formula & case & method & remark & result \\
\hline
reaction Ru(CH3)Cp(CO)2* → Ru(cyclo[CCHCHCHCH])(CH3)(CO)2* + H* on Ru(0001) precovered with 6.3 CH3 per nm² & slab cell with a surface area of 1.59 nm² & harmonic transition-state theory on optB88-vdW//rev-vdW-DF2 & the same calculation in rev-vdW-DF2 missed its lab check on clean surfaces' barriers; the layer rearranges into a higher form than its reference, and a lower one may exist; the search may have missed a lower arrangement of the layer; may be too fast, as any rise to the separated fragments isn't counted & log10 of the forward rate constant in s⁻¹ (200 °C) 8.1; log10 of the forward rate constant in s⁻¹ (300 °C) 9.0; log10 of the forward rate constant in s⁻¹ (400 °C) 9.6 \\
cleavage of AlI$_3$* into AlI$_2$* and I* on the (110) face of Al/Ni-terminated NiAl predosed with 2.4 acac per square nanometre & 1.64 nm² cell, acac: acetylacetonate & harmonic transition-state theory on r2SCAN+rVV10//rev-vdW-DF2 & the same calculation in rev-vdW-DF2 missed its lab check on clean surfaces' barriers; it may split as it lands; the saddle has no imaginary mode on a rigid slab; DFT didn't follow the whole path; may be too fast, as any rise to the separated fragments isn't counted & log10 of the forward rate constant in s⁻¹ (200 °C) 12.0; log10 of the forward rate constant in s⁻¹ (300 °C) 12.1; log10 of the forward rate constant in s⁻¹ (400 °C) 12.1 \\
elementary step Al(CH$_3$)$_3$* → Al(CH$_3$)$_2$* + CH$_3$* on CoAl(110) (Al/Co termination) precovered with 6.6 Cl per nm² & slab cell with a surface area of 0.91 nm² & harmonic transition-state theory on optB88-vdW//rev-vdW-DF2 & the same calculation in rev-vdW-DF2 missed its lab check on clean surfaces' barriers; the saddle has no imaginary mode on a rigid slab; the layer rearranges into a higher form than its reference, and a lower one may exist; DFT didn't follow the whole path & log10 of the forward rate constant in s⁻¹ (200 °C) 5.5; log10 of the forward rate constant in s⁻¹ (300 °C) 6.4; log10 of the forward rate constant in s⁻¹ (400 °C) 7.0; log10 of the backward rate constant in s⁻¹ (300 °C, per site at unit coverages) 4.0 \\
reaction Ir(cod)(Cp)* + O* → Ir(cyclo[CCHCHCHCH])(cod)* + OH* on Ir(211) precovered with 7.7 O per nm² & 1.82 nm² cell, cod: 1,5-cyclooctadiene & harmonic transition-state theory on r2SCAN+rVV10//rev-vdW-DF2 & the same calculation in rev-vdW-DF2 missed its lab check on clean surfaces' barriers; the barrier may be too low, as DFT didn't follow the whole path; may be too fast, as any rise to the separated fragments isn't counted & log10 of the forward rate constant in s⁻¹ (200 °C, per site at unit coverages) 5.9; log10 of the forward rate constant in s⁻¹ (300 °C, per site at unit coverages) 7.2; log10 of the forward rate constant in s⁻¹ (400 °C, per site at unit coverages) 8.0 \\